{"formula": "In-Ga-Zn oxide (amorphous, 3:2:1 metal atomic ratio)", "case": "Ga atom (bonded to 5 O; to 6 O without the defect; 2.39 Å from the defect) at an O vacancy with one H 2.3 Å away (charge -1; as H on metal; the missing O was bonded to 2 In and 2 Ga; the metals nearest to the vacant site are In at 1.8 Å, Ga at 2.2 Å, In at 2.4 Å, Ga at 2.4 Å and In at 2.8 Å)", "xc": "r2SCAN", "remark": "not checked against measurements; a learned potential made the glass; metals trap two of the electrons, and in HSE06 such forms are almost never as stable as charge +1; without the cell's charged background, about 0.2 eV higher per unit of positive charge; with the core hole its sign may differ", "initial-state contribution to the Ga 1s binding energy shift from the average over Ga atoms in the defect-free film [eV]": -0.20, "defect-induced initial-state shift in the Ga 1s binding energy of the same atom [eV]": 0.28}
{"formula": "an O vacancy in amorphous In-Y oxide (In:Y = 5:1)", "case": "Fermi level at the conduction band minimum, against ½O2", "xc": "HISS", "remark": "a learned potential made the glass; not checked against measurements", "site-to-site standard deviation of the formation energy in charge state +2 [eV]": 0.54}
{"formula": "rhombohedral LaAlO3", "sg": "R-3c", "case": "Hf on Al's site next to a vacancy of O, in its lowest form at each charge", "xc": "HSE06", "remark": "rough, as the host's stress is far from linear; the supercell may bias an open shell's anisotropy; not checked against measurements", "lowest principal elastic dipole moment at charge 0 (positive sign: defect expands the lattice) [eV]": 12.9, "P2 (q = 0), elastic dipole tensor eigenvalue with P1 ≤ P2 ≤ P3 (positive for expansion) [eV]": 14.2, "maximum eigenvalue of the elastic dipole tensor Pij for q = 0 (positive = expansive) [eV]": 20.3}
{"formula": "otherwise H-covered Ge(001)-2×1", "case": "reaction SnH2* → Sn* + H2(g) (elimination from an adsorbed fragment; the group's H leaves with one of its own H atoms) bridging neighbouring atoms of two dimers in one row (Ge and Ge), 2.56 nm² cell", "xc": "HSE06-D3(BJ)//r²SCAN+rVV10 with a CCSD(T) cluster correction", "remark": "not checked against measurements; includes a rearrangement after desorption", "energy needed to release the adsorbed product into the gas phase [eV]": -0.34}
{"formula": "amorphous indium zinc oxide with an atomic In:Zn ratio of 1:1", "case": "O atom (bonded to 2 In and 2 Zn; 3.39 Å from the defect) at an O vacancy holding one H (charge -1; as H on metal; the missing O was bonded to 1 In and 2 Zn; nearest metals Zn at 1.7 Å, In at 1.9 Å, Zn at 2.0 Å, Zn at 3.1 Å and Zn at 3.4 Å)", "xc": "r2SCAN", "remark": "not checked against measurements; a learned potential made the glass; it may ionize in a larger cell; metals trap two of the electrons, and in HSE06 such forms are almost never as stable as charge +1; without the cell's charged background, about 0.2 eV higher per unit of positive charge; with the core hole its sign may differ", "initial-state contribution to the O 1s binding energy shift from the average over O atoms in the defect-free film [eV]": -0.12, "defect-induced initial-state shift in the O 1s binding energy of the same atom [eV]": -0.17}
{"formula": "SiCl3I–MoSi2(110) adsorption system (tetragonal substrate, molybdenum/silicon surface termination)", "xc": "detailed balance with unit sticking on RPBE//rev-vdW-DF2", "remark": "the same calculation in rev-vdW-DF2 missed its lab check on binding energies", "log10 of the thermal desorption rate constant k_des in s⁻¹ at 200 °C": 9.2, "log10 of the thermal desorption rate constant k_des in s⁻¹ at 300 °C": 10.5, "log10 of the thermal desorption rate constant k_des in s⁻¹ at 400 °C": 11.3}
{"formula": "amorphous indium zinc oxide with an atomic In:Zn ratio of 1:2", "case": "In atom (bonded to 6 O at 2.06 to 2.40 Å), quenched, defect-free, sample ID 5", "xc": "HSE06 on r²SCAN geometries", "remark": "such values missed their lab check, which had only other elements; a learned potential made the glass", "C_Q (e²qQ/h) of ¹¹⁵In [MHz]": -99}
{"formula": "interstitial O near the interface of orthorhombic Hf0.5Zr0.5O2(100) on amorphous SiO2", "case": "3.0 Å into the orthorhombic Hf0.5Zr0.5O2 from interface 2, bonded to 1 Hf + 2 Zr at charge +1, bonded to 1 Hf + 2 Zr at charge -2", "xc": "r2SCAN", "remark": "one site in one model; includes a wider rearrangement of the stack; the defect moves or rebonds away from this site; its depth differs with its charge; the same calculation in HSE06 missed its lab check", "effective electron correlation energy, U_eff, of the defect in charge state 0 [eV]": 1.32}